{"formula": "shorted MFM stack of RuAl(110)/o-Hf0.5Zr0.5O2(001) (Pca21)/RuAl(110)", "case": "8 cation planes thick, ordered alloy, CsCl-type RuAl strained to fit the film, abrupt single-domain model, polarization counted from cubic fluorite, with 1 O removed for each outermost cation at its top interface, polarized toward the top interface, at the interface that the polarization points toward", "xc": "r²SCAN+rVV10", "remark": "not checked against measurements; the film reconstructed here", "area-normalised count of contacts from film zirconium to electrode ruthenium [per nm²]": 8.8, "shortest Zr(film)–Ru(electrode) distance [Å]": 2.48, "mean contact distance between the film's zirconium and the electrode's ruthenium atoms [Å]": 2.95, "area-normalised count of contacts from film hafnium to electrode ruthenium [per nm²]": 7.6, "shortest Hf(film)–Ru(electrode) distance [Å]": 2.54, "mean contact distance between the film's hafnium and the electrode's ruthenium atoms [Å]": 2.82}